Simulation summary

Compound  Symmetry  Case  Theory  Remark  Result
monoclinic N$_4$NbO$_4$Ta$_3$  Cm  Ta$_{\mathrm{i}}^{×}$ center, supercell size: 36 atoms  DFT (PBEsol)  -  net spin moment of the cell 0.965 μB; largest spin moment on one atom 0.126 μB
orthorhombic barium titanium oxide BaTiO$_3$  Cmm2  V$_{\mathrm{O}}^{×}$ center (5-fold site), (110)-oriented, in-plane biaxial strain of +2.4%, supercell size 40 atoms  DFT (PBE)  -  mean outward shift of the defect site's first shell of neighbours 0.358 Å; largest shift of a host atom 0.358 Å
rhombohedral GeHgSb$_2$  R3m  (11$\bar{2}$0) surface plane, 9.0 Å thick film  r2SCAN meta-GGA  doubtful: it includes the strain energy of another functional's geometry  surface energy 0.29 J/m2
monoclinic MoO$_4$S$_4$W$_3$  Cm  -  r2SCAN meta-GGA  -  electron effective mass 0.64 m_e
rhombohedral silver scandium sulfide AgScS$_2$  R3m  (11$\bar{2}$0) surface plane, 7.5 Å thick film  DFT (PBE)  -  surface energy 0.43 J/m2
W3Re  R-3m  (0001) surface, 3.6 Å film  r2SCAN meta-GGA  -  density of states within about 0.2 eV of the Fermi level 1.173 states/eV per atom
tetragonal B$_2$CLuNi$_2$  I4/mmm  Ag$_{\mathrm{Ni}}$ center, 1 in every 10 substituted  r²SCAN+rVV10  doubtful: it includes the strain energy of another functional's geometry  substitution energy 2.11 eV
tetragonal ruthenium palladium aluminum iodide RuPd$_4$AlI$_2$  I4/mmm  freestanding sheet, 1 ML  DFT (PBE)  -  work function 4.61 eV
orthorhombic ordered InTe$_{0.5}$S$_{0.5}$  Pmn2$_1$  (100) surface plane, 8.4 Å thick film  DFT (PBE)  -  computed band gap 0.93 eV
HfNbC2  Pmmn  -  r2SCAN meta-GGA  doubtful: it includes the strain energy of another functional's geometry  formation energy -0.93 eV/atom
La2PtAu  Amm2  (010) surface, 3.9 Å film  optB88-vdW  -  work function 1.84 eV
orthorhombic PdSi  -  (100) surface plane, 11.1 Å thick film  DFT (PBE)  doubtful: it includes the strain energy of another functional's geometry  surface energy 1.49 J/m2
tetragonal CN$_2$Nb$_2$Zr  I4/mmm  (001) surface plane, 13.3 Å thick film  DFT (PBEsol)  -  work function 3.07 eV
ordered Zr$_{0.5}$Ti$_{0.5}$Te$_2$  -  freestanding sheet  DFT (PBEsol)  -  work function 4.86 eV
tetragonal ordered Mg$_{0.5}$Zn$_{0.5}$O  I4$_1$/amd  (001) surface plane, 6.5 Å thick film  DFT (PBE)  -  surface energy 0.71 J/m2
orthorhombic Al$_3$GaPSb$_3$  Amm2  -  DFT (PBE)  -  shear modulus (Hill average) 32.35 GPa; Young's modulus (Hill average) 80.97 GPa
Ga5P3As2  R3m  (11-20) surface, 4.0 Å film  DFT (PBE)  -  mean distance to the nearest neighbour 2.340 Å; distance between the film's outermost nuclei 2.632 Å; shortest distance between two atoms 2.307 Å
orthorhombic hafnium molybdenum cobalt silicide HfMoCo$_2$Si$_2$  Pmn2$_1$  -  WC  doubtful: the average over energy may be far from the value at the Fermi level itself, and can even change the other way  density of states within about 0.4 eV of the Fermi level 0.624 states/eV per atom
monoclinic gallium aluminum nitride GaAl$_5$N$_6$  Cm  Al$_{\mathrm{i}}^{×}$ center, 24-atom host supercell, chemical potentials taken from the elemental phases  PBE+D3(BJ)  doubtful: it includes the strain energy of another functional's geometry  formation energy 6.80 eV
monoclinic indium gallium aluminum arsenide InGa$_2$Al$_2$As$_5$  Cm  V$_{\mathrm{As}}^{×}$ center (next to 1 Ga and 3 In), supercell size: 30 atoms  PBE+D3(BJ)  doubtful  net spin moment of the cell 0.002 μB; largest spin moment on one atom 0.000 μB
orthorhombic platinum germanide Pt$_2$Ge$_3$  Pnma  -  DFT (PBEsol)  -  computed band gap 0.00 eV
rhombohedral bismuth indium oxide BiInO$_3$  R32  In$_{\mathrm{Bi}}^{×}$ center, supercell size: 30 atoms  DFT (PBEsol)  -  computed widest gap near the Fermi level 1.526 eV; computed gap between filled and empty levels 1.526 eV
2H delafossite CuGaO$_2$  -  -  PBE+D3(BJ)  doubtful: it includes the strain energy of another functional's geometry  formation energy -1.29 eV/atom
tetragonal tin zinc oxide Sn$_3$ZnO$_4$  I4mm  -  PBE+D3(BJ)  -  computed widest gap near the Fermi level 1.259 eV; computed gap between filled and empty levels 1.259 eV